Q: What does HSE06 hybrid DFT give for the (110) surface of TiTa2NbC4 (space group P4mm) (11.0 Å film) (remark: doubtful: it includes the strain energy of another functional's geometry)?
A: The E_surf is 1.75 J/m2.

Task: estimate the HISS result for a (100)-oriented surface of tetragonal ScRuPtSn (space group I-4m2, No. 119) (10.7 Å slab) (remark: doubtful: it includes the strain energy of another functional's geometry).
Answer: E_surf 1.90 J/m2